free-standing ZrO₂ slab (parent phase: monoclinic P21/c, orientation: (1̄11), cation layers: 6), no surface passivation, Dy incorporated on Zr sites of the uppermost cation layer, 2 per 44 Å² cell along with 1 oxygen vacancy; LDA on r2SCAN+rVV10 geometries (remark: not checked against measurements); dopant solution energy per Dy atom, bixbyite Dy₂O₃ consumed and monoclinic ZrO₂ released -0.345 eV per Dy; Δ(E_vac,near − E_vac,far) on doping (faces near to and far from the dopants) -0.94 eV
freestanding Hf₀.₅Zr₀.₅O₂ membrane with (001) faces and 6 cation layers, derived from the polar oIII polymorph (Pca2_1), polar axis c, Hf and Zr in alternating planes, 1×2 cell, with 2 OH⁻ on the positive face and 2 H⁺ on the negative face, doped with 2 Dy for Hf and 1 O vacancy per 53 Å² cell, dopants in the outermost cation layer at the positive face; PBEsol on r2SCAN+rVV10 geometries (remark: not checked against measurements; includes a lasting rearrangement of the host); dopant solution energy per Dy atom, bixbyite Dy₂O₃ consumed and monoclinic HfO₂ released -0.253 eV per Dy